Computed values

DD-PBE0 on HSE06 geometries predicts that the Va_O defect in ZrSiO₄ (space group I4₁/amd, No. 141) (charge -1, spin 1/2, about Cs symmetry, nucleus: Zr with 7 O at 2.21 to 2.37 Å, with the most spin) has a spin-up minus spin-down electron count in the atom's Voronoi cell of 0.691 electrons.